crystal, space group, functional, result, measured
MoZn, Amm2, r2SCAN+rVV10, volumetric mass density 9.02 g/cm3; energy above the convex hull of competing phases 111 meV/atom; cohesive energy 3.79 eV atom⁻¹; DOS(EF) 0.38 per eV per atom, -
Li4Zn2GaVS8, No. 5, r2SCAN+rVV10, volumetric mass density 2.79 g/cm3; energy above the convex hull of competing phases 47 meV/atom; cohesive energy 3.77 eV atom⁻¹, -
double perovskite Ca2AlTaO6, -, DFT (r2SCAN), volumetric mass density 5.77 g/cm3; energy above the convex hull of competing phases -31 meV/atom; cohesive energy 6.64 eV atom⁻¹, -
Fe4Ge(BO3)4(SO4)2, P-3, r2SCAN+U+rVV10, volumetric mass density 3.92 g/cm3; energy above the convex hull of competing phases 64 meV/atom, -
CaSnAs, No. 129, r2SCAN+rVV10, volumetric mass density 4.84 g/cm3; energy above the convex hull of competing phases -13 meV/atom; cohesive energy 3.79 eV atom⁻¹; DOS(EF) 0.24 per eV per atom, -
EuB2O4, Pccn, DFT (r2SCAN), volumetric mass density 4.94 g/cm3; energy above the convex hull of competing phases 11 meV/atom; cohesive energy 6.57 eV atom⁻¹, EuB2O4 (Pbcn): density = 4.61 g/cm³
PbTcO3, No. 227, DFT (r2SCAN), volumetric mass density 8.41 g/cm3; energy above the convex hull of competing phases 35 meV/atom; cohesive energy 5.00 eV atom⁻¹; DOS(EF) 0.20 per eV per atom, -
B25C6N25, P-6m2, hybrid DFT (HSE06), volumetric mass density 1.90 g/cm3; energy above the convex hull of competing phases 2 meV/atom, -
NaGdI4, No. 13, DFT (r2SCAN), volumetric mass density 4.48 g/cm3; energy above the convex hull of competing phases 5 meV/atom; cohesive energy 3.26 eV atom⁻¹, -
Ba12Zr9Mo2O36, P-3m1, DFT (r2SCAN), volumetric mass density 6.11 g/cm3; energy above the convex hull of competing phases 15 meV/atom; cohesive energy 6.60 eV atom⁻¹, -
Li2SbF5, No. 8, DFT (r2SCAN), volumetric mass density 3.48 g/cm3; energy above the convex hull of competing phases 24 meV/atom; cohesive energy 4.07 eV atom⁻¹, -
WO3, No. 62, r2SCAN+rVV10, volumetric mass density 7.86 g/cm3; energy above the convex hull of competing phases 72 meV/atom; cohesive energy 6.50 eV atom⁻¹, "WO3 (P21/c): density = 7.16 g/cm³ (specific gravity), cohesive energy = 6.3217 eV per atom (enthalpy of atomisation at 298.15 K)"
BaCu2SiTe4, No. 152, DFT (r2SCAN), volumetric mass density 5.52 g/cm3; energy above the convex hull of competing phases 21 meV/atom; cohesive energy 3.56 eV atom⁻¹, -
BiTi6S13Cl, No. 146, HSE06+D3, volumetric mass density 3.54 g/cm3; energy above the convex hull of competing phases 108 meV/atom, -
In8Ga3N11, No. 36, DFT (r2SCAN), volumetric mass density 6.77 g/cm3; energy above the convex hull of competing phases 16 meV/atom; cohesive energy 3.89 eV atom⁻¹, -
BeSi2C3, No. 194, DFT (r2SCAN), volumetric mass density 3.04 g/cm3; energy above the convex hull of competing phases 325 meV/atom; cohesive energy 5.94 eV atom⁻¹, -